Calculated properties

We ran LDA on CaNO2Ta in Pmc2_1 (remark: doubtful: it includes the strain energy of another functional's geometry) and found that its formation energy is -2.78 eV per atom. We ran PBEsol on GaOSr3 in Pm-3m and found that its density of states within about 0.4 eV of the Fermi level is 0.680 states/eV per atom. We ran PBEsol on a vanadium-for-W substitution in a sheet of F3OW (1 in 4) and found that its work function is 6.04 eV. We ran r2SCAN+SOC on InLa2Zn(110) surface in P4/mmm (10.6 Å film) (remark: doubtful: the cells may differ in a second way, such as a distortion that only some of them made, so their differences needn't come from the stated change) and found that its work function is 2.96 eV. We ran r2SCAN+rVV10 on GePdTi in P31m and found that its density of states within about 0.4 eV of the Fermi level is 0.573 states/eV per atom. We ran r2SCAN on a neutral Ag self-interstitial (Ag_i) in Ag2CdS4Sn in Pm (32-atom cell) and found that its largest shift of a host atom is 0.382 Å. We ran M08-HX on As2Cs2Ge in Ibam and found that its theoretical widest gap near the Fermi level is 3.329 eV and its theoretical gap between filled and empty levels is 3.329 eV. When a neutral As self-interstitial (As_i) in ordered In0.8Ga0.2As0.2Sb0.8 in R3m (30-atom cell, from the pure elements) is calculated with LDA (remark: doubtful: it includes the strain energy of another functional's geometry), the formation energy is 1.75 eV. When ZrRhPdAl in I-4m2 is calculated with SCAN+rVV10, the density of states within about 0.2 eV of the Fermi level is 0.304 states/eV per atom and the mean Fermi velocity is 3.182 10⁵ m/s. When GeIn2La3 in P-3m1 is calculated with r2SCAN, the lattice constant a is 5.452 Å, the lattice constant c is 6.796 Å, the density is 6.824 g/cm³, the mean distance to the nearest neighbour is 3.264 Å and the shortest distance between two atoms is 3.258 Å. When a neutral Nb-on-Mg antisite (NbMg) in MgNbPt2 in P4/mmm (32-atom cell) is calculated with PBEsol, the density of states within about 0.4 eV of the Fermi level is 0.554 states/eV per atom. When KNaO2Zn(001) surface in C2/c (8.9 Å film) is calculated with HSE06, the theoretical smallest direct gap is 2.997 eV.